Computed values

With GGA-PBEsol, we obtain for rock-salt InTe (+2.4% biaxial strain parallel to (111), zero out-of-plane strain) (remark: without LO-TO splitting) a highest zone-center phonon of 77 cm⁻¹.
With PET-OMat-S (machine-learned potential), we obtain for Ti2InC [No. 194] (-0.75% uniaxial strain parallel to [0001]) (remark: without LO-TO splitting) a highest zone-center phonon of 633 cm⁻¹.
With r²SCAN+D3(BJ), we obtain for NaPt2Se3 [No. 166] (remark: without LO-TO splitting) a highest zone-center phonon of 228 cm⁻¹.
With DFT-LDA, we obtain for LiAuF4 [No. 140] (remark: without LO-TO splitting) a highest zone-center phonon of 582 cm⁻¹.